- O vacancy with 2 La in place of 2 Hf beside it near the interface of orthorhombic HfO2(100) on amorphous SiO2, 0.7 Å from interface 1, on the orthorhombic HfO$_2$ side: hybrid DFT (HSE06) (remark: one site in one model; a metastable level; includes a wider rearrangement of the stack; this method missed its lab check) ε(0/-1) above the valence band of orthorhombic-phase HfO$_2$ 5.93 eV, ε(-1/-2) above the valence band of orthorhombic-phase HfO$_2$ 4.94 eV